Crystal	Symmetry	Functional	Remark	Result
tetragonal Ca1 O8 V2 Zr1	I-4m2, #119	DFT (r2SCAN)	-	E_form -3.08 eV atom⁻¹
cubic Dy2 O7 Zr2	Fd-3m, #227	DFT (r2SCAN)	with most of the surface rearranged	degree of elongation of the equilibrium particle shape 1; particle flatness (Wulff model) 1; surface area fraction of the dominant form on the equilibrium crystal shape 86 %; area-averaged γ of the equilibrium crystal shape (ECS) 1.17 J/m2; formation energy E_f of 5 nm NPs -3.676 eV atom⁻¹; ECS sphericity 0.93